ωB97M-V/SMD//B3LYP-D4 with 12 explicit outer waters and a learned potential's vibrations predicts that the aqueous conversion of [In(C3H11N2)(OH)(H2O)4]³⁺ (octahedral, singlet, ligand bound by 1 amine N, protonated at amine N) to [In(C3H11N2)(OH)(H2O)5]³⁺ (pentagonal bipyramidal, singlet, ligand bound by 1 amine N, protonated at amine N) (balanced by liquid water; ligand, in any protonation state: 1,3-diaminopropane) (remark: not checked against measurements; unsure by about 10 kJ/mol) has a ΔG⦵ at 25 °C of 37.0 kJ/mol.
ωB97M-V/SMD//B3LYP-D4 with no outer waters gives the aqueous conversion of [Ga(C5H7O2)(OH)(H2O)3]⁺ (octahedral, singlet, ligand bound by 2 carbonyl O) to [Ga(C5H7O2)(OH)(H2O)2]⁺ (trigonal bipyramidal, singlet, ligand bound by 2 carbonyl O) (balanced by liquid water; ligand, in any protonation state: acetylacetonate) (remark: not checked against measurements) a ΔG⦵ at 25 °C of 12.7 kJ/mol.
LC-ωPBE-D3(BJ)/SMD//B3LYP-D4 with no outer waters gives the aqueous conversion of [WO(O2)(OH)2(H2O)2] (distorted pentagonal bipyramidal, singlet, ligand bound by 2 O) to [WO(O2)(OH)2(H2O)] (octahedral, singlet, ligand bound by 2 O) (balanced by liquid water; ligand, in any protonation state: peroxide) (remark: not checked against measurements) a ΔG⦵ at 25 °C of 1.6 kJ/mol.
ωB97M-V/SMD//B3LYP-D4 with 12 explicit outer waters and a learned potential's vibrations predicts that the aqueous conversion of [Zn(NO2)(H2O)4]⁺ (octahedral, singlet, ligand bound by 2 O) to [Zn(NO2)(H2O)5]⁺ (octahedral, singlet, ligand bound by 1 N) (balanced by liquid water; ligand, in any protonation state: nitrite) (remark: not checked against measurements; unsure by about 10 kJ/mol) has a ΔG⦵ at 25 °C of 19.0 kJ/mol.
r²SCAN-D4/SMD//B3LYP-D4 with no outer waters gives the aqueous conversion of [Al(C4H3O6)(H2O)3] (octahedral, singlet, ligand bound by 1 alcohol O and 2 carboxyl O, protonated at alcohol O) to [Al(C4H4O6)(OH)(H2O)2] (octahedral, singlet, ligand bound by 1 alcohol OH and 2 carboxyl O, protonated at alcohol O and coordinated alcohol O) (balanced by liquid water; ligand, in any protonation state: L-tartrate) (remark: not checked against measurements) a ΔG⦵ at 25 °C of 10.0 kJ/mol.
PBE0-D3(BJ)/SMD//B3LYP-D4 with no outer waters predicts that the aqueous conversion of [In(CH4N2O)(H2O)5]³⁺ (octahedral, singlet, ligand bound by 1 carbonyl O) to [In(CH4N2O)(H2O)6]³⁺ (pentagonal bipyramidal, singlet, ligand bound by 1 carbonyl O) (balanced by liquid water; ligand, in any protonation state: urea) (remark: not checked against measurements) has a ΔG⦵ at 25 °C of 22.0 kJ/mol.
ωB97M-V/SMD//B3LYP-D4 with no outer waters gives the aqueous conversion of [Pb(NH3)4(H2O)]²⁺ (roughly square pyramidal, singlet) to [Pb(NH3)4]²⁺ (seesaw, singlet) (balanced by liquid water) (remark: not checked against measurements) a ΔG⦵ at 25 °C of -6.4 kJ/mol.
PBE0-D3(BJ)/SMD//B3LYP-D4 with no outer waters gives the aqueous conversion of [Zn(C8H4O4)(H2O)5] (octahedral, singlet, ligand bound by 1 carboxyl O) to [Zn(C8H4O4)(H2O)4] (trigonal bipyramidal, singlet, ligand bound by 1 carboxyl O) (balanced by liquid water; ligand, in any protonation state: phthalate) (remark: not checked against measurements) a ΔG⦵ at 25 °C of 7.1 kJ/mol.
ωB97M-V/SMD//B3LYP-D4 with no outer waters gives the aqueous conversion of [Mn(HPO4)(H2O)5] (octahedral, sextet, ligand bound by 1 phosphoryl O, protonated at phosphoryl O) to [Mn(HPO4)(H2O)4] (trigonal bipyramidal, sextet, ligand bound by 1 phosphoryl O, protonated at phosphoryl O) (balanced by liquid water; ligand, in any protonation state: phosphate) (remark: not checked against measurements) a ΔG⦵ at 25 °C of 10.2 kJ/mol.
ωB97M-V/SMD//B3LYP-D4 with no outer waters gives the aqueous conversion of [Cu(C4H4O4)(H2O)5] (octahedral, doublet, ligand bound by 1 carboxyl O) to [Cu(C4H4O4)(H2O)3] (square pyramidal, doublet, ligand bound by 2 carboxyl O) (balanced by liquid water; ligand, in any protonation state: succinate) (remark: not checked against measurements) a ΔG⦵ at 25 °C of 0.7 kJ/mol.
r²SCAN-D4/SMD//B3LYP-D4 with no outer waters gives the aqueous conversion of [As(C3H3O4)(OH)2] (trigonal pyramidal, singlet, ligand bound by 1 carboxyl O, protonated at carboxyl O) to [As(C3H2O4)(OH)] (trigonal pyramidal, singlet, ligand bound by 2 carboxyl O) (balanced by liquid water; ligand, in any protonation state: malonate) (remark: not checked against measurements) a ΔG⦵ at 25 °C of 16.2 kJ/mol.
LC-ωPBE-D3(BJ)/SMD//B3LYP-D4 with no outer waters gives the aqueous conversion of [Co(C2H4O7P2)(H2O)3]⁻ (octahedral, quintet, ligand bound by 1 alcohol O and 2 phosphoryl O, protonated at phosphoryl O) to [Co(C2H4O7P2)(H2O)2]⁻ (trigonal bipyramidal, quintet, ligand bound by 1 alcohol O and 2 phosphoryl O, protonated at phosphoryl O) (balanced by liquid water; ligand, in any protonation state: 1-hydroxyethane-1,1-diphosphonate) (remark: not checked against measurements; a ligand is largely a radical, so the oxidation state is only formal) a ΔG⦵ at 25 °C of 10.1 kJ/mol.
ωB97M-V/SMD//B3LYP-D4 with no outer waters gives the aqueous conversion of [Y(NH3)(H2O)7]³⁺ (square antiprismatic, singlet) to [Y(NH3)(H2O)8]³⁺ (tricapped trigonal prismatic, singlet) (balanced by liquid water) (remark: not checked against measurements) a ΔG⦵ at 25 °C of 16.0 kJ/mol.
ωB97M-V/SMD//B3LYP-D4 with no outer waters predicts that the aqueous conversion of [Bi(NO3)(H2O)7]²⁺ (square antiprismatic, singlet, ligand bound by 1 O) to [Bi(NO3)(H2O)6]²⁺ (dodecahedral, singlet, ligand bound by 2 O) (balanced by liquid water; ligand, in any protonation state: nitrate) (remark: not checked against measurements) has a ΔG⦵ at 25 °C of -5.1 kJ/mol.
PBE0-D3(BJ)/SMD//B3LYP-D4 with no outer waters predicts that the aqueous conversion of [Cu(C2H8N2)(OH)] (distorted T-shaped, singlet, ligand bound by 2 amine N) to [Cu(C2H8N2)(OH)] (linear, singlet, ligand bound by 1 amine N) (ligand, in any protonation state: ethylenediamine) (remark: not checked against measurements) has a ΔG⦵ at 25 °C of -1.8 kJ/mol.
ωB97M-V/SMD//B3LYP-D4 with no outer waters predicts that the aqueous conversion of [MoO2(C4H4O5)(H2O)2] (distorted octahedral, singlet, ligand bound by 1 alcohol O and 1 carboxyl O, protonated at carboxyl O) to [MoO2(C4H5O5)(OH)(H2O)] (octahedral, singlet, ligand bound by 1 alcohol OH and 1 carboxyl O, protonated at carboxyl O and coordinated alcohol O) (balanced by liquid water; ligand, in any protonation state: L-malate) (remark: not checked against measurements) has a ΔG⦵ at 25 °C of -5.3 kJ/mol.
LC-ωPBE-D3(BJ)/SMD//B3LYP-D4 with no outer waters predicts that the aqueous conversion of [Zr(C3H6NO2)(OH)3(H2O)] (distorted octahedral, singlet, ligand bound by 1 amine N and 1 carboxyl O) to [Zr(C3H7NO2)(OH)4(H2O)] (octahedral, singlet, ligand bound by 1 carboxyl O, protonated at amine N) (balanced by liquid water; ligand, in any protonation state: L-alaninate) (remark: not checked against measurements) has a ΔG⦵ at 25 °C of 22.3 kJ/mol.
PBE0-D3(BJ)/SMD//B3LYP-D4 with no outer waters gives the aqueous conversion of [Nb(C4H4O6)(OH)3(H2O)] (distorted octahedral, singlet, ligand bound by 1 alcohol O and 1 carboxyl O, protonated at alcohol O and carboxyl O) to [NbO(C4H5O6)(OH)2(H2O)] (octahedral, singlet, ligand bound by 1 alcohol O and 1 carboxyl O, protonated at alcohol O and carboxyl O ×2) (balanced by liquid water; ligand, in any protonation state: L-tartrate) (remark: not checked against measurements) a ΔG⦵ at 25 °C of 18.3 kJ/mol.
r²SCAN-D4/SMD//B3LYP-D4 with no outer waters predicts that the aqueous conversion of [Co(C2H7O7P2)(H2O)4]⁺ (octahedral, quartet, ligand bound by 2 phosphoryl O, protonated at alcohol O and phosphoryl O ×3) to [Co(C2H7O7P2)(H2O)5]⁺ (octahedral, quartet, ligand bound by 1 phosphoryl O, protonated at alcohol O and phosphoryl O ×3) (balanced by liquid water; ligand, in any protonation state: 1-hydroxyethane-1,1-diphosphonate) (remark: not checked against measurements) has a ΔG⦵ at 25 °C of 1.4 kJ/mol.
r²SCAN-D4/SMD//B3LYP-D4 with no outer waters predicts that the aqueous conversion of [In(C3H4N2)(H2O)5]³⁺ (octahedral, singlet, ligand bound by 1 ring N, protonated at ring N) to [In(C3H4N2)(H2O)6]³⁺ (pentagonal bipyramidal, singlet, ligand bound by 1 ring N, protonated at ring N) (balanced by liquid water; ligand, in any protonation state: pyrazole) (remark: not checked against measurements; a structure keeps a stray imaginary mode) has a ΔG⦵ at 25 °C of 14.7 kJ/mol.
ωB97M-V/SMD//B3LYP-D4 with no outer waters gives the aqueous conversion of [VO2(C2H3O2)(OH)]⁻ (tetrahedral, singlet, ligand bound by 1 carboxyl O) to [VO2(C2H3O2)(OH)]⁻ (trigonal bipyramidal, singlet, ligand bound by 2 carboxyl O) (ligand, in any protonation state: acetate) (remark: not checked against measurements) a ΔG⦵ at 25 °C of 6.0 kJ/mol.
ωB97M-V/SMD//B3LYP-D4 with no outer waters gives the aqueous conversion of [Sn(C2H8N2)(H2O)2]²⁺ (distorted seesaw, singlet, ligand bound by 2 amine N) to [Sn(C2H9N2)(OH)(H2O)3]²⁺ (square pyramidal, singlet, ligand bound by 1 amine N, protonated at amine N) (balanced by liquid water; ligand, in any protonation state: ethylenediamine) (remark: not checked against measurements) a ΔG⦵ at 25 °C of 21.9 kJ/mol.
LC-ωPBE-D3(BJ)/SMD//B3LYP-D4 with no outer waters predicts that the aqueous conversion of [In(C3H5NO2S)(H2O)4]⁺ (distorted octahedral, singlet, ligand bound by 1 amine N and 1 thiol S) to [In(C3H5NO2S)(H2O)5]⁺ (pentagonal bipyramidal, singlet, ligand bound by 1 amine N and 1 thiol S) (balanced by liquid water; ligand, in any protonation state: L-cysteinate) (remark: not checked against measurements) has a ΔG⦵ at 25 °C of 32.2 kJ/mol.
LC-ωPBE-D3(BJ)/SMD//B3LYP-D4 with no outer waters gives the aqueous conversion of [Ru(HO2)(OH)4(H2O)]⁻ (octahedral, triplet, ligand bound by 1 O, protonated at O) to [Ru(HO2)(OH)4]⁻ (trigonal bipyramidal, singlet, ligand bound by 1 O, protonated at O) (balanced by liquid water; ligand, in any protonation state: peroxide) (remark: not checked against measurements) a ΔG⦵ at 25 °C of 16.9 kJ/mol.